Simulation summary

CaSc2O4 (Pnma)
functional: HSE06 (on a learned potential's structures, which DFT didn't relax again where its forces were small, with any size correction from that potential's own relaxations, and in HSE06's lattice)
remark: here with no correction for the supercell's size
HSE06 diffusion barrier for interstitial copper along the most favourable path: 0.166 eV

V3Si2O8 (Cmce)
functional: HSE06 (on a learned potential's structures, which DFT didn't relax again where its forces were small, with any size correction from that potential's own relaxations, and in HSE06's lattice)
HSE06 diffusion barrier for interstitial copper along the most favourable path: 1.30 eV

YGd3O6 (Ia-3, #206), ion: Cu, by: interstitial, directions: 1
functional: HSE06 (on a learned potential's structures, which DFT didn't relax again where its forces were small, with any size correction from that potential's own relaxations, and in HSE06's lattice)
remark: here with no correction for the supercell's size
HSE06 diffusion barrier for interstitial copper along the most favourable path: 0.982 eV

SnGeO4 (I41md), ion: Cu, by: interstitial, directions: 1
functional: a search for hops corrected in HSE06 (with a learned potential, which alone relaxed some or all structures)
remark: here with no correction for the supercell's size
HSE06 diffusion barrier for interstitial copper along the most favourable path: 0.069 eV

SbB3O6 (C2)
functional: a search for hops corrected in HSE06 (with a learned potential, which alone relaxed some or all structures)
HSE06 diffusion barrier for interstitial copper along the most favourable path: 0.284 eV

yttrium aluminum garnet (Al5Y3O12)
functional: a search for hops corrected in HSE06 (with a learned potential, which alone relaxed some or all structures)
HSE06 diffusion barrier for interstitial copper along the most favourable path: 0.412 eV

alpha-Mn2SiO4
functional: HSE06 (on a learned potential's structures, which DFT didn't relax again where its forces were small, with any size correction from that potential's own relaxations, and in HSE06's lattice)
HSE06 diffusion barrier for interstitial copper along the most favourable path: 0.834 eV

HfAl2O5 (Cmcm, #63)
functional: a search for hops corrected in HSE06 (with a learned potential, which alone relaxed some or all structures)
remark: here with no correction for the supercell's size
HSE06 diffusion barrier for interstitial copper along the most favourable path: 0.79 eV

BeGd2SrO5 (Pna21, #33), ion: Cu, by: interstitial, directions: 1
functional: a search for hops corrected in HSE06 (with a learned potential, which alone relaxed some or all structures)
remark: here with no correction for the supercell's size
HSE06 diffusion barrier for interstitial copper along the most favourable path: 0.903 eV

MoHfO4 (C2/m, #12)
functional: a search for hops corrected in HSE06 (with a learned potential, which alone relaxed some or all structures)
HSE06 diffusion barrier for interstitial copper along the most favourable path: 0.259 eV

TiAlFeO5 (Cmc21, #36)
functional: a search for hops corrected in HSE06 (with a learned potential, which alone relaxed some or all structures)
HSE06 diffusion barrier for interstitial copper along the most favourable path: 0.914 eV

tetragonal Y2Ge2O7, ion: Cu, by: interstitial, directions: 1
functional: a search for hops corrected in HSE06 (with a learned potential, which alone relaxed some or all structures)
HSE06 diffusion barrier for interstitial copper along the most favourable path: 1.296 eV

Ta2Ca2O7 (Imma, #74)
functional: HSE06 (on a learned potential's structures, which DFT didn't relax again where its forces were small, with any size correction from that potential's own relaxations, and in HSE06's lattice)
HSE06 diffusion barrier for interstitial copper along the most favourable path: 0.774 eV

HfMg2O4 (P4122, #91), ion: Cu, by: interstitial, directions: 1
functional: HSE06 (on a learned potential's structures, which DFT didn't relax again where its forces were small, with any size correction from that potential's own relaxations, and in HSE06's lattice)
remark: here with no correction for the supercell's size
HSE06 diffusion barrier for interstitial copper along the most favourable path: 0.508 eV

n = 2 Ruddlesden–Popper Ti2Sr3O7
functional: HSE06 (on a learned potential's structures, which DFT didn't relax again where its forces were small, with any size correction from that potential's own relaxations, and in HSE06's lattice)
HSE06 diffusion barrier for interstitial copper along the most favourable path: 0.202 eV

corundum-type Nb2Mg4O9, ion: Cu, by: interstitial, directions: 1
functional: a search for hops corrected in HSE06 (with a learned potential, which alone relaxed some or all structures)
HSE06 diffusion barrier for interstitial copper along the most favourable path: 1.43 eV